First-principles data

PBE0-D3(BJ) predicts that the gas-phase reaction V(NtBu)Cl3 → V(NtBu)Cl2 + Cl has a d(V-Cl) to the leaving ligand in the reactant of 2.152 Å, a Wiberg-Mayer bond order to the leaving group (total) of 0.92, a relaxed force constant of the cleaved bond, before cleavage of 253 N/m, a sum of Bader atomic charges over the leaving ligand in the reactant of -0.53 e and a bond snapping energy (electronic, unrelaxed fragments) of 369 kJ mol⁻¹.